Calculated properties

According to PBEsol on HSE06 geometries, the vacancy–scandium complex (V(Ga)–Sc(Ga)) in alpha-gallium nitride (charge 0, spin 3/2, about Cs symmetry, nucleus: Ga with 4 N at 1.92 to 1.94 Å, 3.9 Å from the atom with the most spin, mean of 2 alike) (remark: the isotropic part lacks core polarization) has an isotropic ⁶⁹Ga hyperfine coupling a of -27.1 MHz and an axial ⁶⁹Ga hyperfine coupling b (A∥ = a + 2b) of -0.58 MHz.
According to optB88-vdW//rev-vdW-DF2, the elementary step *N2O → *N2 + *O on Ru(0001) in the presence of 1.9 adsorbed MeCp per nm² (lateral cell area: 1.59 nm²) (remark: the same calculation in rev-vdW-DF2 missed its lab check on clean surfaces' barriers; the clean surface's value is doubtful; the clean surface's cell may differ in width) has an energy of the transition state less that on the clean surface, both relative to the gas of -0.11 eV.
According to DFT (r2SCAN), interstitial antimony (Sb(i)) diffusion in tetragonal zirconium silicate (I41/amd) (path: the lowest for long-range travel along one line, charge +3) (remark: not checked against measurements) has a migration barrier of 1.72 eV, a migration volume (positive if pressure raises the barrier) of -2.0 Å³, a slope of the migration barrier with tensile biaxial strain in the (001) plane of 20 meV/% and a slope of the migration barrier with tensile strain under uniaxial stress along [100] of 10 meV/%.
According to HSE06-D3(BJ)//r2SCAN+rVV10, the reaction GeH3SiH3(g) → GeH3* + SiH3* (dissociative adsorption) at the two atoms of one dimer (bare Si and bare Si) on otherwise Cl-terminated Si(001)-(2×1) (lateral cell size 2.36 nm²) (remark: its k-points omit Γ, so the gap may be too wide) has a calculated gap of the thin slab with its surface states (before the step) of 1.56 eV, a highest occupied level of the slab (before the step, relative to vacuum) of -6.32 eV, a lowest unoccupied level of the slab (before the step, relative to vacuum) of -4.76 eV, a calculated gap of the thin slab with its surface states (at the transition state) of 1.69 eV and a calculated gap of the thin slab with its surface states (with the products adsorbed) of 2.29 eV.
At the PBE0-D3(BJ) on r2SCAN+rVV10 geometries level, the reaction S-S + HCl → S-Cl + H-S of one molecule with one S-S bond in amorphous GeS2 (at one 2.05 Å bond picked for a low transition state, with the attacked S bonded to 1 S and 1 Ge, and the leaving S to 1 S and 1 Ge at an angle of 100° to the bond) (remark: barely checked against measurements; a learned potential made the glass; probably about 0.2 eV too low, to judge by coupled cluster on molecules; the highest of 2 saddles; the attacked bond doesn't fully break) shows a transition-state energy (relative to the free gas and the empty glass) of 1.54 eV and an activation barrier (from the molecule's lowest state beside the bond) of 1.75 eV.
At the TASK level, interstitial O near the a-HfO2/a-InGaZn4O7 interface (in amorphous HfO2, 2.4 Å away from interface 1, relaxed coordination 3 × Hf + 1 × O in charge state +2 and 4 × Hf in charge state -2) (remark: one site in one model; one charge is only metastable; the glass itself may hold the carrier; the defect moves or rebonds away from this site; the same calculation in HSE06 missed its lab check) shows a transition level above valence band of amorphous InGaZn4O7 (+2/0) of 0.00 eV.
At the rev-vdW-DF2//r2SCAN+rVV10 level, Ge(111), H-capped at every top Ge atom, with Cl in place of 0.8 H per nm² (A = 1.25 nm² per surface cell) (remark: r2SCAN+rVV10 missed its lab check on level shifts) shows a shift of the vacuum level from the unmodified surface (against the potential deep in the slab) of 0.30 eV.
At the DFT (r2SCAN) level, an O atom (bonded to 4 Zn; 2.93 Å from the defect) at an O vacancy (charge 0; the missing O was bonded to 4 Zn; nearest metals Zn at 1.2 Å, Zn at 1.5 Å, Zn at 2.6 Å, Zn at 3.0 Å and Zn at 3.0 Å) in amorphous In-Zn oxide (In:Zn = 1:3) (remark: not checked against measurements; a learned potential made the glass; it may ionize in a larger cell; includes a lasting rearrangement of the glass; with the core hole its sign may differ) shows an initial-state O 1s binding-energy shift (relative to its element's mean in the defect-free film) of -0.07 eV and an initial-state O 1s binding-energy shift (relative to the same atom without the defect) of 0.04 eV.
At the optB88-vdW//rev-vdW-DF2 level, the reaction Cu(hfac)(cod)(g) + 3 AlH3(N(CH3)3)(g) → CuAl2(s) + AlH2(hfac)(g) + cod(g) + 3 N(CH3)3(g) + 7/2 H2(g) (cod: 1,5-cyclooctadiene, hfac: hexafluoroacetylacetonate) (remark: this method missed its lab check, putting depositions too far uphill) shows an electronic reaction energy of -0.95 eV, a reaction free energy with each gas at 1 bar (200 °C) of -3.93 eV, a reaction free energy with each gas at 1 bar (300 °C) of -4.50 eV and a reaction free energy with each gas at 1 bar (400 °C) of -5.08 eV.
According to r2SCAN ΔSCF on HSE06 geometries, an O atom (bonded to 2 Si at 1.62 to 1.69 Å with an angle of 140°; 3.4 Å from the defect's centre; 1.0 Å into the amorphous SiO2 from the Si/SiO2 interface at the channel's upper face) at a Si dangling bond (backed by three Si) (charge -1; 0.2 Å into the Si from the Si/SiO2 interface at the channel's upper face) in a stack of film of ZrO2 on SiO2-covered Si(001) (remark: atoms' shifts narrowly missed their lab check; one small model of the interface) has a core-level O 1s binding-energy shift (relative to the mean line inside the amorphous SiO2 on the channel's upper face without the defect) of -1.17 eV.
At the optB88-vdW//rev-vdW-DF2 level, the reaction IrO(acac)* → Ir(acac)* + O* on Ir(100) (acac: acetylacetonate) (remark: this method puts whole depositions too far uphill) shows a reaction energy (each species adsorbed separately) of -0.25 eV.
According to r2SCAN+rVV10, the band of the wag of SH2 bonded to Zn (the lower in wavenumber of 2 such; 2 modes per cell) at the reacting site before the step S-H* + SiMe3(NMe2) → S-SiMe3* + HNMe2 on zinc-blende ZnS(110), with one H2S for each top Zn, a third of them split into SH and H (1.2 nm² cell) has a harmonic wavenumber (intensity-weighted mean) of 521 cm-1 and a harmonic wavenumber with D in place of H of 378 cm-1.
At the DFT (LDA) level, perovskite-structured KTaO3 (single-domain (111) film, -2% epitaxial strain, R-3m phase, pseudocubic setting a ≤ b ≤ c, T = 0 K, fixed strain) (remark: the same calculation in r2SCAN+rVV10 missed its lab check; the soft mode is very sensitive to the pseudopotentials) shows a permittivity between fields of ±1 MV/cm (normal to the film) of 119, a polarization induced by 1 MV/cm (normal to the film) of 10.49 μC/cm² and an energy density stored at 1 MV/cm (normal to the film) of 4.92 J/cm³.
At the r2SCAN on HSE06 geometries level, the zirconium–zinc complex (Zr(Ga)–Zn(Ga)) in monoclinic gallium oxide (charge +1, spin 1/2, on the Ga site with 4 O at a mean 1.84 Å and the Ga site with 6 O at a mean 2.00 Å, about C1 symmetry, nucleus: Ga with 4 O at 1.83 to 1.87 Å, 3.19 Å from the atom with the most spin) shows a quadrupole coupling eQVzz/h of ⁶⁹Ga of 19.0 MHz and a net spin on the atom (in its Voronoi cell) of -0.003 electrons.
At the binary-encounter-Bethe (BEB) theory on G0W0 levels//ωB97X-D3(BJ) level, gaseous BH(NMe3) (name: hydrido(trimethylamine)boron) (remark: not checked against measurements; a ground state's spin is unsure) shows a total electron-impact ionization cross section at 8 eV of 0.952 Å², a total electron-impact ionization cross section at 10 eV of 1.88 Å², a total electron-impact ionization cross section at 12 eV of 2.62 Å², a total electron-impact ionization cross section at 15 eV of 3.83 Å², a total electron-impact ionization cross section at 20 eV of 6.74 Å² and a total electron-impact ionization cross section at 30 eV of 11.1 Å².
At the DD-r2SCAN level, the zinc–fluorine complex (Zn(Sn)–F(O)) in rutile tin dioxide (P42/mnm) (global-minimum configuration found for each charge state) (remark: not checked against measurements) shows a transition level above valence band (0/-1) of 1.62 eV, a pressure coefficient of the transition level's height above the valence band (0/-1) of -3 meV/GPa and a pressure coefficient of the transition level's depth below the conduction band (0/-1) of 57 meV/GPa.